Compound; System; Theory; Remark; Result
the reaction H2O* → OH* + H* on Mo(321) precovered with 1.2 C6H6 per nm²; 1.67 nm² cell; optB88-vdW//rev-vdW-DF2; the same calculation in rev-vdW-DF2 missed its lab check on clean surfaces' barriers; "activation barrier relative to the adsorbed reactant 0.50 eV; activation energy of the reverse reaction from the separately adsorbed products 2.16 eV"
surface reaction Rh(CH₂CHCH₂)₃_ads → Rh(CH₂CHCH₂)₂(CH₂CHCH)_ads + H_ads on single-crystal Rh(100); -; rev-vdW-DF2; "this method missed its lab check; a bond is so stretched that an adsorbate may be little more than its pieces; it probably has a faster way to split"; activation barrier relative to the adsorbed reactant 0.24 eV
the reaction RuO(dmbd)* → Ru(dmbd)* + O* on Ru(10-11); dmbd: 2,3-dimethylbutadiene; RPBE//rev-vdW-DF2; -; activation barrier relative to the adsorbed reactant 0.04 eV
dissociation of adsorbed N₂O into adsorbed N₂ and O on Cl-precovered Ir(111) (7.8 Cl atoms per nm²); surface cell area 1.03 nm²; rev-vdW-DF2; "this method missed its lab check on clean surfaces' barriers; the layer rearranges into a higher form than its reference, and a lower one may exist; the search may have missed a lower arrangement of the layer"; "activation barrier relative to the adsorbed reactant 0.42 eV; activation energy of the reverse reaction from the separately adsorbed products 1.86 eV; transition-state level on the energy profile, with the gas-phase reactant as zero 0.25 eV"